Calculated properties

gas-phase protolysis Sc(Me-amd)3 + HI → Sc(Me-amd)2I + HMe-amd, HMe-amd: N,N'-dimethylacetamidine, Me-amd: N,N'-dimethylacetamidinate by PW6B95-D3(BJ)//ωB97X-D3(BJ) (remark: the same calculation in ωB97M-V missed its lab check on transition metals' reaction enthalpies) -> reaction enthalpy ΔHr (298 K) -47.0 kJ mol⁻¹
hydroxylated m-ZrO2(001) at a bridging OH coverage of 7.5 nm⁻², surface O atom (bonded to 2 Zr, and to Hf of the adsorbate; 0.7 Å below the adsorbate-free surface's top heavy atom) beside the adsorbed product of the step O-Hf(C5H5)(NMe2)2* + H2O → O-Hf(C5H5)(NMe2)(OH)* + HNMe2 (earlier: HfCp(NMe2)3 binds at O-H and loses NMe2 as HNMe2), surface coverage 0.93 nm⁻² by r2SCAN on r2SCAN+rVV10 geometries (remark: the product may have lower forms) -> ground-state partial charge on O from Bader analysis -1.30 e, atoms-in-molecules (AIM) charge on O with the core vacancy present and its charge counted -0.80 e